Calculated properties

InGaZnO4 (amorphous), O atom (bonded to 2 In, 1 Ga and 1 Zn; 3.30 Å from the defect) at an O vacancy holding one H (charge -1; as H on metal; the missing O was bonded to 1 Ga and 3 Zn; nearest metals Zn at 1.8 Å, Zn at 1.9 Å, Zn at 2.0 Å, Ga at 3.0 Å and In at 3.3 Å) | HSE06 on r2SCAN geometries (remark: such values missed their lab check; a learned potential made the glass; it may ionize in a larger cell; metals trap two of the electrons, and in HSE06 such forms are almost never as stable as charge +1) | C_Q (e²qQ/h) of ¹⁷O: 1.58 MHz
a-SiO2 with an OH site density of 4.1 sites/nm², reaction O-H* + Hf(NO3)4 → O-Hf(NO3)3* + HNO3 at a full inhibitor layer of bis(dimethylamino)dimethylsilane (bound by SiMe2(NMe2)2 + H* → SiC4H12N* + C2H7N; 2.1 per nm²), less one molecule per cell,, 1.45 nm² cell, gas at 10 Pa | transition-state theory on optB88-vdW//r2SCAN+rVV10 (remark: not checked against measurements; one patch of a glass that a learned potential made; the reference layer relaxed to a lower form; the slab has a lower form; with estimated vibrations) | log₁₀ of the net reaction rate per surface site (s⁻¹) at 150 °C, side reactions ignored: 4.0 | log₁₀ of the net reaction rate per surface site (s⁻¹) at 250 °C, side reactions ignored: 3.8 | log₁₀ of the net reaction rate per surface site (s⁻¹) at 350 °C, side reactions ignored: 3.2
reaction cymene* + O* → cyclo[C(CH(CH3)2)CHCHC(CH2)CHCH]* + OH* on Ru(0001), cymene: p-cymene | RPBE//rev-vdW-DF2 (remark: not checked against measurements) | reaction energy relative to isolated adsorbed species, without coadsorbate interactions: 0.16 eV
freestanding HfO2 membrane with (-101) faces and 8 cation layers, derived from the monoclinic P21/c polymorph, 2×1 cell, bare | r2SCAN+rVV10 (remark: not checked against measurements) | average bond length in cation layer 1 from the surface (averaged over both surfaces): 2.063 Å | average bond length in cation layer 2 from the surface (averaged over both surfaces): 2.122 Å | average bond length in cation layer 3 from the surface (averaged over both surfaces): 2.130 Å | average bond length in cation layer 4 from the surface (averaged over both surfaces): 2.126 Å